{"compound": "a-InGaZnO₄ (cooling rate 3 K/ps)", "system": "O atom (bonded to 1 In, 1 Ga and 1 Zn; to 2 In, 1 Ga and 1 Zn without the defect; 3.06 Å from the defect) at interstitial H (charge +1; as a hydroxyl; nearest metals Ga at 2.3 Å, In at 2.5 Å, In at 2.8 Å, In at 3.1 Å and Zn at 3.2 Å)", "method": "r²SCAN", "remark": "such values missed their lab check; a learned potential made the glass", "oxygen-17 quadrupolar coupling C_Q [MHz]": 3.75, "quadrupolar asymmetry": 0.50}